Ga2TeSe (space group P63mc), +1.6% biaxial strain in the (0001) plane by PET-OMat-S+D3(BJ) (machine-learned potential) -> E_strain 3.856 meV/atom, direction-averaged in-plane stress σ_ip (positive for tension) 1.399 GPa
triclinic C₅H₄P₂O₃Te₂ (space group No. 2) by r2SCAN+D3(BJ) (remark: doubtful: it includes the strain energy of another functional's geometry) -> formation energy from the elements 0.0 eV atom⁻¹
indium(II) selenide (InSe), isolated sheet by PBEsol+D3(BJ) -> hole effective mass m_h* harmonically averaged over directions 3.618 m_e
tetragonal W₂FeB₂ (space group No. 127), ε_[001] = +1%, uniaxial by LDA -> calculated bandgap 0.0 eV